Computed values

Within r2SCAN shifted to the HSE06 gap, tin niobate (SnNb2O6) (R3) is found to have an optical absorption edge at 1 μm⁻¹ (direct transitions only) of 3.27 eV, a calculated optical absorption onset relative to E_g of 0.04 eV, an optical absorption edge at 10 μm⁻¹ (direct transitions only) of 4.07 eV, a direct absorption coefficient at 589 nm of 0.00 per μm and a theoretical maximum power conversion efficiency of a 0.5 μm thick solar cell from direct absorption of 1.5 %.